When a chlorine substitutional on sulfur (site 2 of 2) in PtSnS₂Se₂ (P3m1, #156) (1 in 8) is calculated with HSEsol (remark: doubtful), the net spin moment of the cell is 0.500 μB and the largest spin moment on one atom is 0.050 μB. When a selenium substitutional on iodine in SbSI (Pnma, #62) (1 in 8) is calculated with PBE+D3(BJ), the net spin moment of the cell is 0.964 μB and the largest spin moment on one atom is 0.294 μB. We ran r²SCAN on a neutral manganese interstitial in Mn₂Rb₃Cl₇ (I4/mmm, #139) (24-atom cell) and found that its net spin moment of the cell is 23 μB and its largest spin moment on one atom is 4.462 μB. When a neutral Sn vacancy (site 1 of 3) in SiSn (P3m1) (24-atom cell) is calculated with SCAN (remark: doubtful), the net spin moment of the cell is 0.462 μB and the largest spin moment on one atom is 0.146 μB. We ran r2SCAN+rVV10 on Ag substituting for Hg (site 3 of 3) in MgCdHg3S5 (Imm2) (16.7% Ag) (remark: doubtful: the moment doesn't fit the electron count, so bands are partly filled on this k-mesh) and found that its net spin moment of the cell is 0.569 μB and its largest spin moment on one atom is 0.104 μB. When a neutral indium vacancy defect (site 1 of 2) in ScIn₂N₃ (Cmc2₁, #36) (24-atom cell) is calculated with GGA-PBE, the net spin moment of the cell is 3 μB and the largest spin moment on one atom is 0.618 μB. When a neutral arsenic vacancy defect in zincblende GaAs (32-atom cell) is calculated with LDA (remark: doubtful), the net spin moment of the cell is 0.000 μB and the largest spin moment on one atom is 0.000 μB. When a titanium substitutional on niobium (3-fold site) in Nb₂LiNaO₆ (R3, #146) (1 in 8) is calculated with GGA-PBEsol, the net spin moment of the cell is 1 μB and the largest spin moment on one atom is 0.147 μB. We ran GGA-PBE on a sulfur substitutional on iodine (8-fold site) in PbLi₄Se₂I₂ (P4/mmm, #123) (1 in 8) (remark: doubtful) and found that its net spin moment of the cell is 0.973 μB. We ran r2SCAN+rVV10 on a gallium substitutional on manganese in rutile MnF₂ (P4₂/mnm, #136) (1 in 8) and found that its net spin moment of the cell is 4 μB and its largest spin moment on one atom is 4.220 μB. We ran vdW-DF-cx on a neutral indium vacancy defect (next to 3 P and 1 Sb) in ordered InP₀.₅Sb₀.₅ (P3m1, #156) (36-atom cell) (remark: doubtful) and found that its net spin moment of the cell is 0.303 μB and its largest spin moment on one atom is 0.038 μB. When a neutral iron vacancy defect in chromite (Cr₂FeO₄) (28-atom cell) is calculated with GGA-PBE, the net spin moment of the cell is 10 μB and the largest spin moment on one atom is 3.630 μB. When a mercury substitutional on thallium in FeTlCs₂F₆ (Fm3̄m, #225) (1 in 4) is calculated with r2SCAN+rVV10, the net spin moment of the cell is 19 μB and the largest spin moment on one atom is 4.240 μB. When a neutral hydrogen interstitial in ordered Cs₀.₂₅Rb₀.₇₅H (Pm3̄m, #221) (32-atom cell) is calculated with WC, the net spin moment of the cell is 1 μB and the largest spin moment on one atom is 0.026 μB. When an iron substitutional on germanium (site 1 of 2) in ordered Ge₀.₅Si₀.₅O₂ (Pmmm, #47) (25% Fe) is calculated with GGA-PBEsol, the net spin moment of the cell is 2 μB and the largest spin moment on one atom is 1.563 μB. When a nickel substitutional on copper in delafossite RhCuO₂ (R3̄m, #166) (1 in 7) is calculated with GGA-PBEsol, the net spin moment of the cell is 0.934 μB and the largest spin moment on one atom is 0.454 μB. When N substituting for O (site 1 of 6) in InGa3O6 (Cm) (5.56% N) is calculated with GGA-PBEsol, the net spin moment of the cell is 1 μB and the largest spin moment on one atom is 0.557 μB. We ran GGA-PBEsol on a cobalt substitutional on nickel (site 1 of 2) in TiNi₂MnO₆ (R3, #146) (1 in 8) (remark: doubtful) and found that its net spin moment of the cell is 4.999 μB. We ran PBE+D3(BJ) on a neutral lithium interstitial in α-Li₃N (32-atom cell) (remark: doubtful) and found that its net spin moment of the cell is 0.368 μB and its largest spin moment on one atom is 0.008 μB. When a neutral rubidium vacancy defect (12-fold site) in TaRb₃O₈ (I4̄2m, #121) (24-atom cell) is calculated with GGA-PBEsol, the net spin moment of the cell is 1 μB and the largest spin moment on one atom is 0.127 μB. We ran GGA-PBEsol on a neutral aluminum vacancy defect (site 1 of 2) in Al₂GaScO₆ (R3, #146) (40-atom cell) and found that its net spin moment of the cell is 3.001 μB and its largest spin moment on one atom is 0.263 μB. We ran r2SCAN+D3(BJ) on a neutral fluorine vacancy defect in Be₂RbBO₃F₂ (R32, #155) (36-atom cell) and found that its net spin moment of the cell is 1 μB and its largest spin moment on one atom is 0.059 μB. When an indium substitutional on cobalt in Cr₂CoO₄ (I4₁/amd, #141) (1 in 4) is calculated with r²SCAN, the net spin moment of the cell is 15.96 μB and the largest spin moment on one atom is 2.942 μB. When a neutral molybdenum vacancy defect (next to 6 Se) in a sheet of ordered MoSe₁.₇₅S₀.₂₅ (36-atom cell) is calculated with r²SCAN (remark: doubtful), the net spin moment of the cell is 4 μB. We ran LDA on Se substituting for S in MnS (R-3m) (1 in 14) and found that its net spin moment of the cell is 0.000 μB and its largest spin moment on one atom is 4.370 μB. We ran r²SCAN on an iron substitutional on scandium in Al₂ScN₃ (P6₃mc, #186) (1 in 6) and found that its net spin moment of the cell is 5 μB and its largest spin moment on one atom is 3.448 μB. We ran PBE+D4 on a phosphorus substitutional on tellurium in wurtzite MgTe (P6₃mc, #186) (under -0.75% of biaxial strain in the (0001) plane, 12.5% P) (remark: doubtful) and found that its net spin moment of the cell is 0.449 μB and its largest spin moment on one atom is 0.192 μB. When a phosphorus substitutional on sulfur in ordered WS₀.₅Se₁.₅ (P3̄m1, #164) (16.7% P) is calculated with optB88-vdW (remark: doubtful), the net spin moment of the cell is 0.122 μB and the largest spin moment on one atom is 0.019 μB. When a fluorine substitutional on oxygen (next to 2 Ta) in TaYO₄ (P2₁, #4) (12.5% F) is calculated with RPBE, the net spin moment of the cell is 1 μB and the largest spin moment on one atom is 0.473 μB. When a nitrogen substitutional on selenium (next to 3 Mo) in ordered W₀.₅Mo₀.₅Se₂ (P6̄m2, #187) (1 in 16) is calculated with GGA-PBE (remark: doubtful: the moment doesn't fit the electron count, so bands are partly filled on this k-mesh), the net spin moment of the cell is 0.561 μB and the largest spin moment on one atom is 0.135 μB. We ran GGA-PBEsol on a phosphorus substitutional on oxygen in a sheet of SnO₂ (7.14% P) and found that its net spin moment of the cell is 1 μB and its largest spin moment on one atom is 0.295 μB. We ran GGA-PBE on a neutral zinc vacancy defect in ordered ZnS₀.₅Se₀.₅ (P4̄m2, #115) (under +3% of biaxial strain in the (001) plane, 32-atom cell) (remark: doubtful: the moment doesn't fit the electron count, so bands are partly filled on this k-mesh) and found that its net spin moment of the cell is 0.875 μB and its largest spin moment on one atom is 0.098 μB.